Computed values

With LDA+SOC, we obtain for TiWIrAl (space group F-43m) an electronic DOS in a window of about ±0.2 eV centered on the Fermi energy of 1.007 states/eV per atom and an average Fermi velocity of 3.154 10⁵ m/s.
With DFT-LDA, we obtain for Ba2MgWS6 (space group Fm-3m) an electronic DOS in a window of about ±0.2 eV centered on the Fermi energy of 0.278 states/eV per atom.
Calculations on L12 scandium trialuminide (space group Pm-3m) (constrained to the ScGa3 lattice) with GGA-PBEsol yield an electronic DOS in a window of about ±0.2 eV centered on the Fermi energy of 0.308 states/eV per atom, an isotropically averaged Drude plasma energy of 5.796 eV and a direction-averaged ρλ of 13.01 10⁻¹⁶ Ω m².
With GGA-PBE, we obtain for fluorite-type PtGa2 (space group Fm-3m) (+2% (110) biaxial strain, out-of-plane dimension fixed) an electronic DOS in a window of about ±0.2 eV centered on the Fermi energy of 0.462 states/eV per atom, an average Fermi velocity of 8.898 10⁵ m/s and a direction-averaged in-plane stress σip (positive for tension) of 4.187 GPa.
Calculations on purple plague (AuAl2) (space group Fm-3m) (+1.6% biaxial strain in the (110) plane, other dimensions held) with GGA-PBEsol yield an electronic DOS in a window of about ±0.2 eV centered on the Fermi energy of 0.310 states/eV per atom, an average Fermi velocity of 10.76 10⁵ m/s, an isotropically averaged Drude plasma energy of 7.593 eV, a direction-averaged ρλ of 10.16 10⁻¹⁶ Ω m², a total energy per atom referenced to zero strain of 6.982 meV per atom and a direction-averaged in-plane stress σip (positive for tension) of 3.742 GPa.
Calculations on silver subfluoride (Ag2F) (space group P-3m1) with GGA-PBEsol yield an electronic DOS in a window of about ±0.2 eV centered on the Fermi energy of 0.124 states/eV per atom, a polycrystalline shear modulus in the Voigt-Reuss-Hill approximation of 23.38 GPa, a modulus of elasticity (Hill average) of 65.34 GPa, an elastic stiffness coefficient c11 of 129.3 GPa, an elastic stiffness coefficient c12 of 73.29 GPa and an elastic stiffness coefficient c13 of 90.85 GPa.
Calculations on alpha-elemental tin (0.5 GPa) with GGA-PBEsol yield an electronic DOS in a window of about ±0.2 eV centered on the Fermi energy of 0.066 states/eV per atom.
Calculations on B11 TiAg (space group P4/nmm) ((001)-plane biaxial strain: +3%) with PBE+rVV10L yield an electronic DOS in a window of about ±0.2 eV centered on the Fermi energy of 0.454 states/eV per atom and a direction-averaged in-plane stress σip (positive for tension) of 3.633 GPa.
Calculations on NbAl (space group P-3m1) with GGA-PBEsol yield an electronic DOS in a window of about ±0.2 eV centered on the Fermi energy of 0.704 states/eV per atom and an average Fermi velocity of 4.024 10⁵ m/s.
With GGA-PBE, we obtain for CsCl-type RuGa an electronic DOS in a window of about ±0.2 eV centered on the Fermi energy of 0.944 states/eV per atom, an average Fermi velocity of 4.593 10⁵ m/s, a polycrystalline shear modulus in the Voigt-Reuss-Hill approximation of 91.80 GPa, a modulus of elasticity (Hill average) of 239.2 GPa, an elastic stiffness coefficient c11 of 296.4 GPa and an elastic stiffness coefficient c12 of 154.6 GPa.
With r2SCAN meta-GGA, we obtain for Nb2Si (space group P-3m1) an electronic DOS in a window of about ±0.2 eV centered on the Fermi energy of 0.477 states/eV per atom, an average Fermi velocity of 5.625 10⁵ m/s, a polycrystalline shear modulus in the Voigt-Reuss-Hill approximation of 45.52 GPa, a modulus of elasticity (Hill average) of 124.4 GPa, an elastic stiffness coefficient c11 of 213.0 GPa and an elastic stiffness coefficient c12 of 106.7 GPa.
With LAK, we obtain for CSi3 (space group Fmm2) an electronic DOS in a window of about ±0.2 eV centered on the Fermi energy of 0.226 states/eV per atom and an average Fermi velocity of 5.804 10⁵ m/s.
With SCC-DFTB (tight binding), we obtain for 4H-elemental silver ((0001)-plane biaxial strain: -4.5%) an electronic DOS in a window of about ±0.2 eV centered on the Fermi energy of 0.312 states/eV per atom, an average Fermi velocity of 12.25 10⁵ m/s, a total energy per atom referenced to zero strain of 44.75 meV per atom and a direction-averaged in-plane stress σip (positive for tension) of -8.847 GPa.
Calculations on dirhodium phosphide (Rh2P) (space group Fm-3m) with r2SCAN meta-GGA yield an electronic DOS in a window of about ±0.2 eV centered on the Fermi energy of 0.299 states/eV per atom, an average Fermi velocity of 9.125 10⁵ m/s, an isotropically averaged Drude plasma energy of 6.824 eV and a direction-averaged ρλ of 9.689 10⁻¹⁶ Ω m².
Calculations on IrO2 (space group P42/mnm) with GGA-PBEsol yield an electronic DOS in a window of about ±0.2 eV centered on the Fermi energy of 0.475 states/eV per atom.
Calculations on Cu3Au-type PtCu3 (3 GPa) with PW91 (remark: doubtful) yield an electronic DOS in a window of about ±0.2 eV centered on the Fermi energy of 0.425 states/eV per atom and an average Fermi velocity of 5.559 10⁵ m/s.